Calculated properties

r2SCAN+rVV10 run on bare NiAl(110) surface, etch step CH3Cl(g) → CH3 (on 1 Al) + Cl (on 1 Al and 2 Ni) (CH3Cl breaking its C-Cl bond), surface unit cell of 0.92 nm² finished: chlorine-carbon distance in the transition-state geometry, for the bond that breaks = 2.32 Å, lower bound on the barrier's imaginary frequency along the reaction coordinate at the transition state = 346 cm⁻¹